Simulation summary

According to PBEsol, perovskite (SrTiO3)_8 containing 1 Sr-site La and 1 Ti-site Sc (one quasi-random structure, cell and atomic positions fully optimized) (remark: not checked against measurements) has an energy of formation from the perovskites, 0.875 SrTiO3 + 0.125 LaScO3 of 23.4 meV per formula unit.